First-principles data

ωB97M-V/SMD//B3LYP-D4 predicts that the wet-etch step in which HF in water breaks the Si-Ge bond of the SiGe cluster model SiH2(GeH3)-GeH3 (6 additional explicit water molecules, 1 M etchant, associative mechanism) (remark: this method missed its lab check) has an electronic energy of the reactant complex relative to the isolated reactants of -28.7 kJ/mol, an electronic energy change from the separated reactants to the first transition state (forming the Si-F bond) of 7.7 kJ/mol, a ΔE_elec of the first intermediate (adduct) vs. separated reactants of 3.3 kJ/mol, a relative electronic energy of the second intermediate (bond cleaved, new group at the center, separated reactants set to zero) of 28.7 kJ/mol, an electronic energy of TS3 (H transfer) relative to the separated reactants of 36.0 kJ/mol and a product complex (PC) electronic energy relative to infinitely separated reactants of -85.3 kJ/mol.
ωB97M-V/SMD//B3LYP-D4 predicts that the reaction of aqueous F⁻ and NH4⁺ with Si(SiH3)2(OH)-H that breaks its Si-H bond (a cluster representing silicon) (1 M pre-complexed etchant, +3 explicit H2O, associative route) (remark: this method missed its lab check) has an electronic energy of the reactant complex relative to the isolated reactants of -47.2 kJ/mol, an electronic energy change from the separated reactants to the first transition state (forming the Si-F bond) of -28.1 kJ/mol, an electronic energy of INT (adduct) relative to infinitely separated reactants of -31.7 kJ/mol, a ΔE‡_elec (separated reactants → TS2, Si–H bond rupture with H transfer) of 20.2 kJ/mol and a product complex (PC) electronic energy relative to infinitely separated reactants of -78.9 kJ/mol.
ωB97M-V/SMD//B3LYP-D4 predicts that the breaking of the Si-N bond of the SiN_x model cluster Si(NH2)2(OH)-NH2 by the H3PO4/H3O⁺ pair in water (1 M pre-complexed etchant, +3 explicit H2O, associative route) (remark: this method missed its lab check) has an electronic energy of the reactant complex relative to the isolated reactants of -116.3 kJ/mol, a ΔE_elec of the first intermediate (adduct) vs. separated reactants of -194.0 kJ/mol, a ΔE_elec of the H-transfer transition state TS2 vs. separated reactants of -178.8 kJ/mol, an electronic energy of the second intermediate (adduct) relative to the isolated reactants of -197.9 kJ/mol, an electronic energy of TS3 (Si–O bond formation) relative to separated reactants of -169.8 kJ/mol and an IM3 adduct electronic energy (vs. free reactants) of -226.3 kJ/mol.
ωB97M-V/SMD//B3LYP-D4 gives the wet-etch step in which H3PO4 in water breaks the Al-N bond of the AlN cluster model AlCl2(H2O)-NHAl(OH)2(H2O) (3 additional explicit H₂O, etchant at 1 mol L⁻¹, path starting with binding of the new group at the metal center) (remark: this method missed its lab check; includes the metal's uptake of water; the metal may hold too few waters; forms with a further bridge, which can be much lower, were left out) an electronic energy of the reactant complex relative to the isolated reactants of -118.6 kJ/mol, an electronic energy change from the separated reactants to the first transition state (forming the Al-O bond) of -98.6 kJ/mol, an electronic energy of the intermediate (bond intact, new non-water ligand on the metal) relative to separated reactants of -138.9 kJ/mol, a relative electronic energy of TS2 (Al-N scission, separated reactants as zero) of -66.4 kJ/mol and a product complex (PC) electronic energy relative to infinitely separated reactants of -199.6 kJ/mol.